## Pr3Ni4Si4 (space group Immm)
r2SCAN results
volume: 18.0 Å³ per atom

## AgAl3P2Te2 (001) (space group P-4m2)
r2SCAN results
remark: may be polar
surface energy: 0.85 J/m²

## beta-GaO(OH) (space group Pmn21)
r²SCAN's bands fitted to HSE06's (with spin-orbit coupling) results
band gap of the bands used, in HSE06 with spin-orbit coupling: 5.30 eV

## potassium yttrium double tungstate (KYW2O8) (space group C2/m)
an independent-particle absorption spectrum (r²SCAN, shifted to HSE06's gap) results
calculated height of the onset of absorption above the band gap: 0.08 eV
birefringence at 589 nm: 0.019
refractive index at 589 nm: 2.08
measured: KYW2O8 (monoclinic I2/c, C2/c): refractive index = 2.01 (at 1000 nm, middle principal value)

## hexagonal antiperovskite Ba3BiN
HSE06 results
calculated least direct gap: 1.47 eV
density: 6.14 g/cm³
energy above competing phases: -115 meV/atom

## RbK2TbV2O8 (space group P-3m1)
r²SCAN, of the electrons alone, at long wavelengths results
birefringence: 0.016
refractive index: 1.782

## HfTaRe (010) (space group Imma)
r2SCAN results
surface energy: 3.10 J/m²

## Mg2Ir6B (space group Fm-3m)
PBEsol results
density: 16.19 g/cm³
energy above competing phases: 59 meV/atom
states at Fermi level: 0.77 per eV per atom

## CuCdAlTe3 (space group Cm)
r2SCAN results
volume: 29.8 Å³ per atom

## KScGe2O6 (11-1) (space group C2/c)
r2SCAN results
ionization potential: 5.79 eV

## Ba2ZnO3 (space group C2/c)
r²SCAN0 results
static dielectric constant: 17.4

## Sr5Al6 (space group C2/m)
r2SCAN results
density: 2.79 g/cm³
energy above competing phases: 57 meV/atom
cohesive energy: 3.00 eV/atom
states at Fermi level: 0.50 per eV per atom

## BaPdS2 (space group Cmcm)
the Bethe-Salpeter equation for an X-ray absorption spectrum (on r²SCAN's bands) results
cross-section at the first peak of the S K edge by the Bethe-Salpeter equation: 0.19 Mb

## NiCu7 (space group Fm-3m)
r2SCAN results
shear modulus: 63 GPa
Young's modulus: 168 GPa

## YThAs2 (space group R-3m)
r²SCAN with the coupling to phonons results
Sommerfeld coefficient γ in r2SCAN: 4.39 mJ/(mol K²)

## BaSrCe2O6 (space group Pmc21)
r2SCAN results
formation energy: -3.42 eV per atom

## Pd8GaSn2 (space group P4/mmm)
r2SCAN results
density: 10.84 g/cm³
energy above competing phases: 38 meV/atom
cohesive energy: 4.32 eV/atom
states at Fermi level: 0.28 per eV per atom

## SrPd6Sn4 (space group P-6m2)
r²SCAN+rVV10 results
net magnetic moment: 0.00 μB per atom

## ω-RuCu2Al7 (113)
r2SCAN results
surface energy: 1.49 J/m²

## LiScO2 (space group I41/amd)
r2SCAN results
shear modulus: 87 GPa
Young's modulus: 214 GPa

## Cu2ZnSnS4 (space group I-4)
HSE06 results
calculated least direct gap: 1.31 eV
calculated band gap with spin-orbit coupling: 1.31 eV

## HfSiAs (space group P4/nmm), gap: HSE06
Meep, on r²SCAN results
mask's difference in best focus between two pitches: 8.8 nm
contrast of the mask's dense lines: 91.5 %

## ReNi2 (space group Immm)
r2SCAN results
volume: 11.8 Å³ per atom

## Cd2SnSiP4 (space group I-4)
r²SCAN+rVV10 results
lattice thermal conductivity along a at 300 K by the Boltzmann equation in r2SCAN: 12.53 W/(m K)
lattice thermal conductivity along b at 300 K by the Boltzmann equation in r2SCAN: 12.53 W/(m K)
lattice thermal conductivity along c at 300 K by the Boltzmann equation in r2SCAN: 10.66 W/(m K)
free path beyond which half of the heat is carried at 300 K by the Boltzmann equation in r2SCAN: 417.7 nm
mean lattice thermal conductivity with one isotope of each element at 300 K by the Boltzmann equation in r2SCAN: 12.27 W/(m K)
share of the heat-carrying phonons' scattering that is by four-phonon collisions at 300 K by the Boltzmann equation in r2SCAN: 12.7 %